First-principles data

underdense amorphous InGaZnO4 of density 4.75 g/cm³, O atom (neighbours Ga at 1.79 Å (which has 3 O), Zn at 1.92 Å (4 O), In at 2.15 Å (5 O); 2.66 Å from the defect) at an O vacancy (charge +1; the missing O was bonded to 1 In and 2 Ga; nearest metals Ga at 1.9 Å, In at 2.2 Å, Ga at 2.6 Å, Zn at 3.2 Å and Zn at 3.3 Å) | LAK on r²SCAN geometries (remark: a learned potential made the glass; this form is never the stable one in HSE06) | integrated s spin density within the atom's PAW sphere 0.007 electrons | p-projected spin density integrated over the atomic PAW sphere 0.063 electrons